magnesium orthosilicate [Cmc2₁] by LDA → calculated widest gap near the Fermi level 4.817 eV, calculated gap between filled and empty levels 4.817 eV [lab value: Mg2SiO4 (forsterite, Pnma): band gap = 8.8 eV]
zinc-blende ZnSe [F4̄3m], C_Se, 1 in 16 by r²SCAN (remark: doubtful: the moment doesn't fit the electron count, so bands are partly filled on this k-mesh) → calculated widest gap near the Fermi level 1.742 eV, calculated gap between filled and empty levels 0.000 eV [lab value: undoped ZnSe (F-43m): band gap = 2.67 eV (300 K, direct)]
Rh2O3(II)-type alumina, P_O (site 1 of 2), 1 in 24 by Hartree-Fock (remark: doubtful) → calculated widest gap near the Fermi level 9.476 eV [lab value: undoped Al2O3 (α, R-3c): band gap = 8.7 eV (single crystal)]
stannite-type Cu₂CdSiTe₄, Sc_Cu, 1 in 8 by HSE06 (remark: doubtful: the moment doesn't fit the electron count, so bands are partly filled on this k-mesh) → calculated widest gap near the Fermi level 0.742 eV, calculated gap between filled and empty levels 0.000 eV, net spin moment of the cell 1.002 μB, largest spin moment on one atom 0.493 μB
BaSe2O5 [C2/c] by HSE06+D3(BJ) → calculated widest gap near the Fermi level 4.361 eV, calculated gap between filled and empty levels 4.361 eV
Mg2 O4 Sn1 Zn1 [Pmm2] by mBEEF → calculated widest gap near the Fermi level 1.284 eV, calculated gap between filled and empty levels 1.284 eV
potassium magnesium chloride [P4/mbm], Te_Cl (4-fold site), 1 in 24 by HSE06 → calculated widest gap near the Fermi level 2.484 eV, calculated gap between filled and empty levels 1.470 eV, net spin moment of the cell 1 μB, largest spin moment on one atom 0.537 μB
rhenium dioxide trifluoride [P2₁/c], N_O (site 2 of 2), 1 in 16 by rVV10 (remark: doubtful: the cell isn't fully relaxed) → calculated widest gap near the Fermi level 2.052 eV, calculated gap between filled and empty levels 1.124 eV